Computed values

Hf2ZnGa5 in Cmmm / r2SCAN meta-GGA (remark: without LO-TO splitting) / highest-frequency Γ mode without LO–TO splitting 227 1/cm
PtIrW2 in Pmm2 / PET-OMat-S (machine-learned potential) (remark: without LO-TO splitting) / highest-frequency Γ mode without LO–TO splitting 184 1/cm
CrTi2Hf in Immm / r2SCAN meta-GGA (remark: without LO-TO splitting) / highest-frequency Γ mode without LO–TO splitting 269 1/cm
AlSCl in C2/m / r²SCAN+D3(BJ) (remark: without LO-TO splitting) / highest-frequency Γ mode without LO–TO splitting 580 1/cm